Computed values

* FeS (P4/nmm): LDA (VWN) theoretical energy gap 0.00 eV; vs observed: FeS (P-62c): band gap 0.1 eV (p-type)
* monoclinic YNbO4: r2SCAN+D3(BJ)-ATM (remark: doubtful: it includes the strain energy of another functional's geometry) heat of formation -3.49 eV atom⁻¹